Simulation summary

bare GaN(10-10) surface, reaction Zn (adatom) + Ga (top layer) → Zn (top layer) + Ga (adatom) (an adatom's exchange into the top layer), 1.32 nm² cell by r2SCAN+rVV10 => lower bound on the transition state's imaginary frequency 91 cm-1